crystal, space group, system, theory, remark, result
Ta4AlSi, I422, -, PET-MAD-S 1.6 (machine-learned potential), -, isotropic shear modulus μ (Hill approximation) 102.0 GPa; VRH Young's modulus 256.3 GPa; C11 286.3 GPa; C12 130.8 GPa; C13 108.2 GPa; C33 310.9 GPa
SrCaS2, R-3m, -, r2SCAN-L, -, cell volume per atom 25 Å3/atom
Ca3AsF3, P2_1/m, -, DFT-HSE06, -, conduction-band effective mass 0.47 m_e
MgZnO2, P-6m2, +2% biaxial strain in the (10-10) plane, rigid-ion Morse (force field), -, cell volume per atom 11 Å3/atom
ZrPd2, Fddd, -, DFT-HSE06, doubtful: it includes the strain energy of another functional's geometry, formation energy per atom -0.9 eV atom⁻¹
Cu3Ni3Sn2, Fmmm, +3% biaxial strain in the (100) plane, DFT-HSE06, -, computed band gap E_g 0.0 eV
Cu2CdPbS2Se2, C2, -, DFT-r2SCAN, without LO-TO splitting, ω_max(Γ) 280 1/cm
ScAl2Si, I4/mmm, -, DFT-r2SCAN, -, "N(E) within ~0.2 eV of E_F 0.280 states/eV per atom; average Fermi velocity 7.947 10⁵ m/s; direction-averaged ω_p 5.707 eV; in-plane Drude plasma frequency 5.769 eV; bare c-axis plasma frequency ω_p,c 5.581 eV; ρ_0λ averaged over transport directions 13.84 10⁻¹⁶ Ω m²"
YSc2, R-3m, -, DFT-PBEsol, -, formation energy per atom 0.0 eV atom⁻¹
Mo3AsP2, P-6m2, -, DFT-r2SCAN, -, cell volume per atom 15 Å3/atom
Ba2CaTe3, P-3m1, -, DFT-HSE06, -, computed band gap E_g 2.2 eV
Tl6WO12, R-3, -, revPBE0, -, computed band gap E_g 2.1 eV
TaNb5As2P4, Imm2, -3% biaxial strain in the (001) plane, DFT-r2SCAN, -, computed band gap E_g 0.0 eV
Ba2CrSbO6, Fm-3m, +1.5% biaxial strain in the (111) plane, N12, -, cell volume per atom 13 Å3/atom
Sn6STe5, P-3m1, -, N12, -, lowest optical phonon frequency at Γ (imaginary shown as negative) -64.08 1/cm
Ti4NbCo, P4/mmm, +6.75% shear strain between [001] and [100], PBEsol+DMFT, -, largest screened d-shell local moment in the paramagnetic phase 0.305 Bohr magnetons; largest instantaneous d-shell magnetic moment 1.778 Bohr magnetons; quasiparticle mass enhancement 1.256
CsCaP, P4/nmm, -1% biaxial strain in the (001) plane, r2SCAN+D4, -, computed band gap E_g 2.0 eV
Ta2NbMo3, P4/mmm, -, r2SCAN-L, -, formation energy per atom -0.2 eV atom⁻¹
InBNP, R3m, -, PET-OMAD-S (machine-learned potential), -, lowest optical phonon frequency at Γ (imaginary shown as negative) 134.6 1/cm
SrO2, Cmcm, -3% uniaxial strain along [100], GAM, -, ε(0) 7
Hf2SiO, P63/mmc, +1.5% biaxial strain in the (0001) plane, SG4, -, computed band gap E_g 0.0 eV
MgPb2SnTe2S2, P2/m, -, optB86b-vdW, -, computed band gap E_g 0.0 eV
Pt2Si2S5O, Cm, -, DFT-HSE06, -, hole eff. mass (directional harmonic avg.) 1.137 m_e
AgSeO3, P2_1/m, -, HISS, -, lowest optical phonon frequency at Γ (imaginary shown as negative) -48.74 1/cm
SrCa2NAs, P4/mmm, -, DD-r2SCANH, -, computed band gap E_g 1.3 eV
BaCaMgTe3, Cmcm, -, DFT (LDA), doubtful: it includes the strain energy of another functional's geometry, formation energy per atom -1.4 eV atom⁻¹
NiCu2, P-3m1, -, r2SCAN+rVV10, -, basal-plane ρλ 6.297 10⁻¹⁶ Ω m²; product of resistivity and electron mean free path along the c direction 9.552 10⁻¹⁶ Ω m²
Pb2Sn2Se2TeS, Cm, -0.8% uniaxial strain along [010], DFT (LDA), -, computed direct band gap 0.156 eV
Zr5TaAu2, P-4m2, -, DFT-HSE06, -, computed band gap E_g 0.0 eV
Ca4Cu2SbAsBi2, Cm, -, PET-MAD-S 1.6 (machine-learned potential), -, cell volume per atom 27 Å3/atom
Ba2Pt, R-3m, -, DFT-PBEsol, -, cell volume per atom 43 Å3/atom
Pb7Ge9, P3m1, -, DFT-r2SCAN, -, lowest optical phonon frequency at Γ (imaginary shown as negative) 13.53 1/cm